Simulation summary

| Crystal | Space group | Case | Method | Calculated lowest direct band-gap energy E_dir [eV] |
|---|---|---|---|---|
| BeSeO4 | I-4 | with the lattice vectors of BeSO4 | GGA-PBEsol | 4.769 |
| InNbO4 | Cmmm | - | PBEsol0 | 4.282 |